| compound | system | theory | remark | ⁷¹Ga quadrupolar coupling constant C_Q [MHz] |
|---|---|---|---|---|
| amorphous oxide of Ga and Zn in the atomic ratio 1:2 | Ga atom (bonded to 4 O at 1.81 to 1.92 Å), melt-quench model no. 7, without defects | r2SCAN with semicore states | such values missed their lab check; a learned potential made the glass | -18.9 |